Computed values

Formula	Case	Theory	Remark	Result
gallium in place of an palladium atom in amorphous Pd80Si20	site-averaged	r²SCAN	not checked against measurements; a learned potential made the glass; only 1 site gave a value; sites were chosen for an easy hop of the host's atom	binding energy to a neighboring Pd vacancy (positive = attractive) 0.02 eV
zinc in place of an palladium atom in amorphous Pd80Si20	site-averaged	RPBE on r²SCAN geometries	not checked against measurements; a learned potential made the glass; only 2 sites gave a value; sites were chosen for an easy hop of the host's atom	binding energy to a neighboring Pd vacancy (positive = attractive) 0.00 eV
magnesium in place of an palladium atom in amorphous Pd80Si20	site-averaged	r²SCAN	not checked against measurements; a learned potential made the glass; some hops differ from the host atom's; only 2 sites gave a value; sites were chosen for an easy hop of the host's atom	binding energy to a neighboring Pd vacancy (positive = attractive) 0.10 eV
titanium in place of an palladium atom in amorphous Pd80Si20	site-averaged	RPBE on r²SCAN geometries	not checked against measurements; a learned potential made the glass; sites were chosen for an easy hop of the host's atom	binding energy to a neighboring Pd vacancy (positive = attractive) -0.14 eV; migration barrier into a neighboring Pd vacancy 0.39 eV